CsNa₂CuO₂ [I4/mmm, #139] was studied in DFT-HSE06, where its calculated band gap equals 3.54 eV.